Calculated properties

r2SCAN+rVV10 run on LaCuPb (P6₃/mmc, hexagonal) finished: computed band-gap energy = 0.00 eV
DFT (PBE) run on B2 ZrOs, (211)-oriented surface finished: surface energy γ = 2.50 J/m^2